Calculated properties

Ba4AuTe3 in Pmmm, orthorhombic by r2SCAN+rVV10 => Ba 5d projected DOS at the Fermi level (states/eV per Ba atom) 0.66, Au 5d projected DOS at the Fermi level (states/eV per Au atom) 0.022, Te 5s projected DOS at the Fermi level (states/eV per Te atom) 0.010, Te 5p projected DOS at the Fermi level (states/eV per Te atom) 0.047
Ti3Nb2Mn in P21/m by r²SCAN => Ti 3d projected DOS at the Fermi level (states/eV per Ti atom) 1.02, Nb 4d projected DOS at the Fermi level (states/eV per Nb atom) 0.79, Mn 3d projected DOS at the Fermi level (states/eV per Mn atom) 0.92
ZrRhGa in P63/mmc, hexagonal by r²SCAN => Zr 4d projected DOS at the Fermi level (states/eV per Zr atom) 0.90, Rh 4d projected DOS at the Fermi level (states/eV per Rh atom) 0.55, Ga 4s projected DOS at the Fermi level (states/eV per Ga atom) 0.051, Ga 4p projected DOS at the Fermi level (states/eV per Ga atom) 0.23
Y5Ge2O12 in C2/m, monoclinic by r²SCAN => Y 4d projected DOS at the Fermi level (states/eV per Y atom) 0.042, Ge 4s projected DOS at the Fermi level (states/eV per Ge atom) 0.001, Ge 4p projected DOS at the Fermi level (states/eV per Ge atom) 0.002, O 2p projected DOS at the Fermi level (states/eV per O atom) 0.66
Na6IrO6(O2) in P-1 by r²SCAN => Ir 5d projected DOS at the Fermi level (states/eV per Ir atom) 1.40, O 2p projected DOS at the Fermi level (states/eV per O atom) 0.33
BaInGe2S6 in C2/c, monoclinic by r2SCAN+rVV10 => Ba 5d projected DOS at the Fermi level (states/eV per Ba atom) 0.029, In 5s projected DOS at the Fermi level (states/eV per In atom) 0.055, In 5p projected DOS at the Fermi level (states/eV per In atom) 0.011, Ge 4s projected DOS at the Fermi level (states/eV per Ge atom) 0.16, Ge 4p projected DOS at the Fermi level (states/eV per Ge atom) 0.090, S 3p projected DOS at the Fermi level (states/eV per S atom) 0.099
Gd3Mg3Hg2Zn in P-62m, hexagonal by r²SCAN => Gd 5d projected DOS at the Fermi level (states/eV per Gd atom) 0.95, Gd 4f projected DOS at the Fermi level (states/eV per Gd atom) 0.037, Hg 5d projected DOS at the Fermi level (states/eV per Hg atom) 0.022, Zn 3d projected DOS at the Fermi level (states/eV per Zn atom) 0.005
Sc3Pd3Ge2Si in P-62m by r²SCAN => Sc 3d projected DOS at the Fermi level (states/eV per Sc atom) 0.70, Pd 4d projected DOS at the Fermi level (states/eV per Pd atom) 0.44, Ge 4s projected DOS at the Fermi level (states/eV per Ge atom) 0.024, Ge 4p projected DOS at the Fermi level (states/eV per Ge atom) 0.39, Si 3p projected DOS at the Fermi level (states/eV per Si atom) 0.59
Zr12ZnAl3 in P4/mmm, tetragonal by r²SCAN => Zr 4d projected DOS at the Fermi level (states/eV per Zr atom) 0.91, Zn 3d projected DOS at the Fermi level (states/eV per Zn atom) 0.014, Al 3p projected DOS at the Fermi level (states/eV per Al atom) 0.19
Sr2AuZn3Ge4 in P-4m2 by r²SCAN => Sr 4d projected DOS at the Fermi level (states/eV per Sr atom) 0.26, Au 5d projected DOS at the Fermi level (states/eV per Au atom) 0.14, Zn 3d projected DOS at the Fermi level (states/eV per Zn atom) 0.015, Ge 4s projected DOS at the Fermi level (states/eV per Ge atom) 0.029, Ge 4p projected DOS at the Fermi level (states/eV per Ge atom) 0.44
MgNi6Si4 in P-6m2 by r²SCAN => Ni 3d projected DOS at the Fermi level (states/eV per Ni atom) 0.31, Si 3p projected DOS at the Fermi level (states/eV per Si atom) 0.28
CrV3S8 in P-6m2 by r2SCAN+rVV10 => Cr 3d projected DOS at the Fermi level (states/eV per Cr atom) 0.067, V 3d projected DOS at the Fermi level (states/eV per V atom) 0.32, S 3p projected DOS at the Fermi level (states/eV per S atom) 0.030